Calculated properties

compound, case, functional, remark, result
an O vacancy with added 2 H near the interface of amorphous Al2O3 on amorphous InGa3Zn2O8, 0.3 Å into the amorphous InGa3Zn2O8 from interface 1, r2SCAN, one site in one model; not checked against measurements, binding energy (positive if bound) relative to 2 free H atoms (charge +1 before and after) 3.38 eV; binding energy (positive if bound) relative to 2 free H atoms (charge 0 before and after) 3.94 eV
complex of one oxygen vacancy and 2 hydrogen atoms near the a-Al2O3/a-InGaZn4O7 interface, "in the amorphous InGaZn4O7, 0.2 Å away from interface 2", r2SCAN, one site in one model; a lower structure may be missing; includes a wider rearrangement of the stack; not checked against measurements, binding energy (positive if bound) relative to 2 free H atoms (charge +2 before and after) 6.02 eV; binding energy (positive if bound) relative to 2 free H atoms (Fermi level at the CBM of amorphous InGaZn4O7) 6.02 eV
V_O–2H complex near the a-SiO2/a-InGaZnO4 interface in model 2, "in the amorphous InGaZnO4, 3.2 Å away from interface 1", HSE06, one site in one model; a nearby site is lower; a lower state of another sort isn't counted; a lower structure may be missing; the passivant doesn't stay bonded at the defect; not checked against measurements, binding energy (positive if bound) relative to 2 free H atoms (charge +2 before and after) 6.16 eV
complex of one oxygen vacancy and 2 hydrogen atoms near the a-Al2O3/a-InGaZnO4 interface, "in the amorphous InGaZnO4, 2.5 Å away from interface 2", HSE06, one site in one model; a nearby site is lower; a lower state of another sort isn't counted; a lower structure may be missing; the passivant doesn't stay bonded at the defect; includes a wider rearrangement of the stack; an unsure charge correction; not checked against measurements, binding energy (positive if bound) relative to 2 free H atoms (Fermi level at the VBM of amorphous InGaZnO4) 10.64 eV; binding energy (positive if bound) relative to 2 free H atoms (Fermi level at mid-gap of amorphous InGaZnO4) 8.02 eV
an O vacancy with added 2 H near the interface of amorphous HfO2 on amorphous In3GaZn2O8, 0.5 Å into the amorphous In3GaZn2O8 from interface 1, HSE06, one site in one model; a lower structure may be missing; not checked against measurements, binding energy (positive if bound) relative to 2 free H atoms (charge +2 before and after) 5.69 eV
V_O–2H complex near the a-Al2O3/bixbyite In2O3(001) interface, located in bixbyite-type In2O3 at a distance of 0.0 Å from interface 1, HISS, one site in one model; not checked against measurements, binding energy (positive if bound) relative to 2 free H atoms (charge +2 before and after) 5.97 eV; binding energy (positive if bound) relative to 2 free H atoms (charge 0 before and after) 4.49 eV; binding energy (positive if bound) relative to 2 free H atoms (Fermi level at the CBM of bixbyite In2O3) 4.70 eV
O vacancy with 2 added H atoms near the monoclinic HfO2(001)/amorphous SiO2 interface, "located in the monoclinic-phase HfO2, 0.5 Å off interface #2", HISS, one site in one model; includes a wider rearrangement of the stack; a nearby site is lower; a lower state of another sort isn't counted; not checked against measurements, binding energy (positive if bound) relative to 2 free H atoms (charge +2 before and after) 6.08 eV; binding energy (positive if bound) relative to 2 free H atoms (Fermi level at mid-gap of monoclinic HfO2) 6.08 eV
a Zn vacancy with added 2 H near the interface of amorphous HfO2 on amorphous InGaZn4O7, 2.2 Å into the amorphous InGaZn4O7 from interface 1, HSE06, one site in one model; the defect moves or rebonds away from this site; includes a wider rearrangement of the stack; not checked against measurements, binding energy (positive if bound) relative to 2 free H atoms (charge 0 before and after) 8.72 eV